Simulation summary

We ran r2SCAN+rVV10 on SrNi4Ga2 (space group I4/mcm) and found that its ΔEf is -0.30 eV/atom.
When FeCu3Sb4Te4 (space group Pm, monoclinic) is calculated with HSE (remark: not the ground state), the ΔEf is -0.11 eV/atom.
We ran optPBE-vdW on Ni3V2O8 (space group Cmce) (remark: doubtful: it includes the strain energy of another functional's geometry) and found that its ΔEf is -1.81 eV/atom.
We ran HSE on W3CoNiAl3 (space group P-62c, hexagonal) (remark: doubtful: it includes the strain energy of another functional's geometry) and found that its ΔEf is 0.20 eV/atom.